Formula; Space group; Case; Method; Remark; Result; measured
BaRuAs; P4/nmm; -; HSEsol; -; "DOS near EF (about ±0.2 eV) 0.477 states/eV per atom; Hill shear modulus 21.32 GPa; Hill-averaged Young's modulus 53.16 GPa; elastic constant C11 128.6 GPa; elastic constant C12 27.50 GPa; elastic constant C13 11.76 GPa"; -
MgSc2Ga; P4/mmm; -; GGA-PBEsol; -; "DOS near EF (about ±0.2 eV) 0.863 states/eV per atom; mean Fermi velocity ⟨vF⟩ 2.839 10⁵ m/s; Hill shear modulus 34.20 GPa; Hill-averaged Young's modulus 87.77 GPa; elastic constant C11 128.0 GPa; elastic constant C12 11.34 GPa"; -
Ta3Zn; Pm-3n; -; GGA-PBEsol; -; "density 15.12 g/cm3; mean NN distance 2.631 Å; lattice parameter a 5.112 Å; Ta-site bond length averaged over the 14 nearest neighbours 2.970 Å"; -
Ti3Nb3Al2C4; P-3m1; -; GGA-PBEsol; -; cell volume per atom 13 Å³/atom; -
Mo2RuIr5Al4; I4/mmm; -; optPBE-vdW; -; cell volume per atom 14 Å³/atom; -
Y2FeZnC; P4/mmm; -; GGA-PBEsol; -; minimum optical phonon frequency ω_min at the Γ point (imaginary modes negative) 55.40 cm^-1; -
Hf3TaC4; Cmmm; -; GGA-PBEsol; -; room-temperature resistivity 13 μΩ·cm; -
Ge4S6SeTe; R3m; -; LAK; -; DOS near EF (about ±0.4 eV) 0.197 states/eV per atom; -
RbScGeCl6; P312; -2.25% biaxial strain in the (10-10) plane; MACE-MPA-0 (machine-learned potential); -; cell volume per atom 32 Å³/atom; -
Ni3Ag; Pmm2; -; r²SCAN; -; computed VBM–CBM gap 0.0 eV; -
GaAlN2; P-4m2; +1.6% (001) biaxial strain; r²SCANh; -; computed min. direct gap 3.859 eV; -
HfAg2Zn; Fm-3m; -; rVV10; without LO-TO splitting; highest phonon wavenumber at q = 0 (without LO–TO splitting) 146 cm^-1; -
CoMn3Ni4; P4/mmm; under uniaxial strain of +2.4% in the [110] direction; GGA-PBEsol; not the ground state; minimum optical phonon frequency ω_min at the Γ point (imaginary modes negative) 90.63 cm^-1; -
LaPt2Cu2; P4/mmm; -; r²SCAN; -; ρλ along the c-axis 23.28 10⁻¹⁶ Ω m²; -
Hf2MoAl3; R-3m; -; GGA-PBEsol; -; compression modulus 144 GPa; -
Rb2CdF4; I4/mmm; -; SevenNet-0 (machine-learned potential); -; "elastic constant C44 13.18 GPa; ν (Hill average) 0.304; polycrystalline longitudinal sound velocity 3.643 km s⁻¹; polycrystalline transverse sound velocity 1.933 km s⁻¹; Debye temperature (elastic) 234.9 K"; -
TiWS2Te2; P3m1; -; rVV10; -; DOS near EF (about ±0.2 eV) 0.421 states/eV per atom; -
CrB-type NiB; -; under uniaxial strain of -3% in the [010] direction; MACE-MPA-0 (machine-learned potential); without LO-TO splitting; highest phonon wavenumber at q = 0 (without LO–TO splitting) 721 cm^-1; -
MgFeGa; I4mm; -; optB88-vdW; not the ground state; total magnetic moment per atom 0.2 μB/atom; -
ZnCd2C3N6; C2/m; +1% (010) biaxial strain; GGA-PBEsol; -; "elastic strain energy 1.654 meV atom⁻¹; average in-plane normal stress (+ tensile, − compressive) 2.176 GPa"; -
MoSi2-type Au2Al; I4/mmm; +2% (110) biaxial strain; HSE; -; cell volume per atom 17 Å³/atom; -
SrAuAs; P-6m2; with the lattice vectors of SrAuP; SCAN; -; computed VBM–CBM gap 0.0 eV; -
YFe2Ga2C; P4/mmm; +1.5% (001) biaxial strain; HSE; -; minimum optical phonon frequency ω_min at the Γ point (imaginary modes negative) 131.9 cm^-1; -
Zr4Rh4Bi3Sb; P-43m; -; r²SCAN; -; birefringence Δn (ne − no) 0.000; -
Si3Ge2Sn; I-4m2; under uniaxial strain of -3.6% in the [001] direction; r²SCAN; -; computed min. direct gap 0.253 eV; -
WSe4; P4/mcc; -; GGA-PBEsol; -; computed VBM–CBM gap 0.0 eV; -
MoZnSb; I4mm; -; GGA-PBEsol; -; "minimum optical phonon frequency ω_min at the Γ point (imaginary modes negative) 157.4 cm^-1; basal-plane resistivity due to electron-phonon scattering at room temperature 51.84 μΩ·cm; c-axis electron-phonon resistivity at room temperature 79.25 μΩ·cm; e-ph coupling constant 0.511; electron mean free path at room temperature 2.497 nm"; -
YScO2H2; P-4m2; -; GGA-PBEsol; -; Debye temperature (elastic) 648.7 K; -
Zr3PdAu5Al3; Imm2; -; LDA; -; cell volume per atom 17 Å³/atom; -
MgLu3O; Pmmm; with the lattice vectors of MgSc3O; LDA; -; DOS near EF (about ±0.2 eV) 0.685 states/eV per atom; -
AlNi; Cmmm; -; GGA-PBEsol; -; computed VBM–CBM gap 0.0 eV; AlNi (CsCl structure, Pm-3m): band gap 0 eV (metallic, no gap)
Cs2KZrOH5; I4mm; -; r²SCAN+rVV10; -; E_f -0.8 eV atom⁻¹; -